DFT results

When Hf1 Se1 Te1 (P2/m) (+1.2% axial strain in the [100] direction) is calculated with PBE0, the theoretical energy gap is 0.00 eV.